Ag$_{2}$InGaTe$_{2}$Se$_{2}$ (space group C2, monoclinic) / G0W0@r2SCAN (with r2SCAN's spin-orbit coupling added) / calculated excess of the least direct gap over the band gap by G0W0 with spin-orbit coupling: 0.00 eV